Simulation summary

CGa3N3Si in Pm by AFQMC on the volume (with the RPA's size correction) -> auxiliary-field QMC bulk modulus B 200 GPa, V_0 (AFQMC) 11.09 Å^3/atom, relative AFQMC correction to the equilibrium volume 0.5 %
O6Sn2Ti in P4_2/mnm by AFQMC on the volume (with the RPA's size correction) -> auxiliary-field QMC bulk modulus B 221.7 GPa, V_0 (AFQMC) 11.44 Å^3/atom, relative AFQMC correction to the equilibrium volume -0.8 %